Simulation summary

Compound; Symmetry; System; Method; Remark; Magnetic moment per atom [Bohr magnetons per atom]
Rb₂KCrF₆; Fm3̄m, cubic; (1 1 0) surface plane, 9.5 Å thick film; DFT-PBE; -; 0.30
MnNiSe₂; R3m, rhombohedral; two-dimensional crystal, 1L; rev-vdW-DF2; -; 0.80
PdNi; R3̄m, rhombohedral; (112̄0) surface plane, 6.7 Å thick film; DFT-PBE; -; 0.54
chromium monoboride (CrB); Cmcm, orthorhombic; (0 0 1) surface plane, 8.7 Å thick film; DFT-r2SCAN; doubtful; 0.25